First-principles data

rhombohedral AgAsO₃ [R3m] | DFT (PBE) (remark: doubtful) | average ε∞ 4.197 | long-wavelength index of refraction (isotropic average) 2.049
Li2TaNbO6 [R3], +1.6% biaxial strain in the (0001) plane, other dimensions held | DFT (PBEsol) | ⟨dNN⟩ 1.941 Å | distance from lithium to the closest atom in its first coordination shell 2.094 Å | d_max from Li to its first coordination shell 2.292 Å
Ni2PdIn3 [Cmmm], at 12 GPa | r2SCAN meta-GGA | d_max from Pd to its first coordination shell 2.675 Å | dilatation ΔV/V -8.145 %
monoclinic ordered Mg₀.₅Zn₀.₅O [Pm], +1% biaxial strain in the (001) plane, other dimensions held | DFT (PBE) | ΔE vs. the undeformed cell 2.141 meV/atom | mean in-plane normal stress in the tension-positive convention 3.732 GPa